Simulation summary

With rev-vdW-DF2, we obtain for the band of the Si-O stretch of O bonded to Hf and Si (mixed with the Hf-O stretch of O bonded to Hf and Si; one mode per cell) at the reacting site after the step O-Hf(C5H5)2Cl* + H2O → O-Hf(C5H5)2(OH)* + HCl (earlier: HfCp2Cl2 binds at O-H and loses Cl as HCl) on α-cristobalite SiO2(101) surface with 4.9 single silanol groups per nm² (cell area 1.6 nm²) (remark: not checked against measurements; the product may have lower forms) an infrared intensity (per cell, field normal to the surface) of 360 km/mol.
Calculations on the band of the antisymmetric deformation of CH3 bonded to C (6 modes per cell) at the reacting site before the step O-H* + O-SiH2(NHtBu)* → (O)2SiH2* + tBuNH2 (earlier: SiH2(NHtBu)2 binds at O-H and loses NHtBu as tBuNH2) on amorphous InGaZnO4 with a surface OH density of 6.9 nm⁻² (cell area 1.2 nm²) with GGA-PBEsol (remark: not checked against measurements; one small patch, and a learned potential made the glass) yield an infrared intensity (per cell, field normal to the surface) of 12 km/mol.
With rev-vdW-DF2, we obtain for the band of the Ru-C stretch of CH bonded to two C and Ru (mixed with the skeletal bend at CH bonded to two C and Ru; the higher in wavenumber of 2 such; one mode per cell) at the reacting site after the step RuCp2 → Ru(C5H5)* + C5H5* on bare Ru(0001) (1.0 nm² cell) (remark: not checked against measurements; the product may have lower forms) an infrared intensity (per cell, field normal to the surface) of 0.0 km/mol.
With rev-vdW-DF2, we obtain for the band of the wag of SiH2 bonded to Cl and Ge (one mode per cell) at the reacting site after the step SiH3Cl(g) → SiH2Cl* + H* (at the two atoms of one dimer (bare Si and bare Ge)) on bare Si(001)-2×1 (cell area 2.4 nm²) (remark: not checked against measurements; the product may have lower forms) an infrared intensity (per cell, field normal to the surface) of 52 km/mol.
Calculations on the band of the symmetric N-H stretch of NH2 bonded to Si (one mode per cell) at the reacting site after the step N-HfCl(NH2)2* + NH3 → N-Hf(NH2)3* + HCl (earlier: HfCl4 binds at N-H and loses Cl as HCl, then NH3 replaces the grafted group's Cl with NH2, releasing HCl (twice)) on β-Si3N4(0001) with 6.0 NH2/nm² and 6.0 NH/nm² (cell area 1.5 nm²) with rev-vdW-DF2 (remark: not checked against measurements; the product may have lower forms) yield an infrared intensity (per cell, field normal to the surface) of 4.5 km/mol.
Calculations on the band of the bend of OH bonded to two Al (the 3rd highest in wavenumber of 3 such; one mode per cell) at the reacting site after the step O-SiMe3* + Al2Me6 → O-Al2Me5* + SiMe4 (earlier: SiMe3(NMe2) binds at O-H and loses NMe2 as HNMe2) on surface-hydroxylated α-Al2O3(0001) with bridge-bonded OH at an areal density of 15.3 nm⁻² (cell area 1.4 nm²) with GGA-PBEsol (remark: not checked against measurements; the product may have lower forms; less sure, as it couples to atoms that were held; rough, from few k-points) yield an infrared intensity (per cell, summed over both in-plane directions) of 240 km/mol.